Calculated properties

According to DFT (r2SCAN), ZnMoO4 (P-1) has an ion-clamped dielectric constant of 3.55.

At the hybrid DFT (HSE06) level, cochromite (CoCr₂O₄) (on the r2SCAN structure) (remark: on the structure from r²SCAN) shows an ion-clamped dielectric constant of 4.72.

According to DFT (r2SCAN), chalcopyrite CuGaS₂ (I4̄2d) has an ion-clamped dielectric constant of 7.37. In the lab, CuGaS2 (I-42d) shows an electronic permittivity of 6.15 (298 K).

According to r2SCAN0, orthorhombic PbHfO₃ (Pbam) has an ion-clamped dielectric constant of 4.95.

At the DFT (LDA) level, tetragonal BaO2 (I4/mmm) shows an ion-clamped dielectric constant of 3.72.

According to DFT (PBEsol), zinc-blende AlAs (on the r2SCAN structure) (remark: on the structure from r²SCAN) has an ion-clamped dielectric constant of 9.53. In experiments on it, the electronic permittivity is 8.16 (zincblende).

At the r2SCAN+D3 level, m-GaTe shows an ion-clamped dielectric constant of 8.58. In experiments on it, the electronic permittivity is 6.2.

At the r2SCAN with independent particles and r2SCAN's gap level, thenardite (Na₂SO₄) (on the r2SCAN structure) shows an ion-clamped dielectric constant of 2.40.

At the PBE+D3 level, siderite (FeCO₃) (R3̄c) (remark: D3 may have made this false) shows an ion-clamped dielectric constant of 8.62.

According to B3LYP, KTaO3 (Pm-3m) has an ion-clamped dielectric constant of 4.58. Experimentally, it has an electronic permittivity of 4.592.

According to DFT (r2SCAN), monoclinic Ga₂O₃ has an ion-clamped dielectric constant of 3.76. When Ga2O3 (C2/m) is measured, the electronic permittivity is 3.6 (β).

At the hybrid DFT (HSE06) level, Ba2EuSbO6 (Fm-3m) (on the r2SCAN+D3 structure) (remark: on the structure from r²SCAN+D3) shows an ion-clamped dielectric constant of 3.88.